Simulation summary

formula, space group, case, functional, "Seebeck coefficient (1e+18 cm⁻³ doping, 900 K) [μV/K]", "Seebeck coefficient (1e+19 cm⁻³ doping, 900 K) [μV/K]", "Seebeck coefficient (1e+20 cm⁻³ doping, 900 K) [μV/K]", "Seebeck coefficient (1e+21 cm⁻³ doping, 900 K) [μV/K]"
ScRb2Si4O10F, I4/m, electrons, r2SCAN with spin–orbit coupling, -591, -395, -216, -111